Q: What does r2SCAN give for a Ga atom (bonded to 5 O; 2.43 Å from the defect) at interstitial H (charge +1; as a hydroxyl; nearest metals Ga at 2.4 Å, Ga at 2.4 Å, Ga at 2.4 Å, Ga at 2.5 Å and Ga at 2.9 Å) in amorphous oxide of Ga and Zn in the atomic ratio 5:1 (remark: not checked against measurements; a learned potential made the glass; without the cell's charged background, about 0.2 eV higher per unit of positive charge; with the core hole its sign may differ)?
A: The Ga 1s binding energy shift in the initial-state approximation, relative to the Ga mean in the pristine film is 0.25 eV and the ΔE$_{B}$(Ga 1s, initial state) with respect to the same site in the defect-free cell is 0.25 eV.

Task: estimate the r2SCAN result for a Ga atom (neighbours O at 1.88, 1.91, 1.92, 1.92 and 1.98 Å; nearest metal Ga at 2.90 Å) in amorphous In-Ga-Zn oxide (In:Ga:Zn = 1:4:1) (defect-free, quenched sample 4) (remark: not checked against measurements; a learned potential made the glass).
Answer: Ga 1s binding energy shift in the initial-state approximation, relative to the Ga mean in the pristine film 0.16 eV

Task: estimate the r2SCAN result for a Ga atom (bonded to 4 O; 3.25 Å from the defect) at an O vacancy (charge +2; the missing O was bonded to 3 Ga; nearest metals Ga at 1.6 Å, Ga at 2.5 Å, Ga at 2.7 Å, Ga at 3.2 Å and Ga at 3.3 Å) in amorphous-phase Ga$_{2}$O$_{3}$ (remark: not checked against measurements; a learned potential made the glass; without the cell's charged background, about 0.2 eV higher per unit of positive charge; with the core hole its sign may differ).
Answer: Ga 1s binding energy shift in the initial-state approximation, relative to the Ga mean in the pristine film -0.48 eV and ΔE$_{B}$(Ga 1s, initial state) with respect to the same site in the defect-free cell -0.29 eV

Q: What does r2SCAN give for a Ga atom (bonded to 5 O; 3.31 Å from the defect) at an O vacancy (charge +2; the missing O was bonded to 3 Ga; nearest metals Ga at 2.2 Å, Ga at 2.6 Å, Ga at 2.6 Å, Ga at 3.1 Å and Ga at 3.2 Å) in amorphous oxide of In and Ga in the atomic ratio 1:2 (remark: not checked against measurements; a learned potential made the glass; includes a lasting rearrangement of the glass; without the cell's charged background, about 0.2 eV higher per unit of positive charge; with the core hole its sign may differ)?
A: The Ga 1s binding energy shift in the initial-state approximation, relative to the Ga mean in the pristine film is -0.07 eV and the ΔE$_{B}$(Ga 1s, initial state) with respect to the same site in the defect-free cell is -0.18 eV.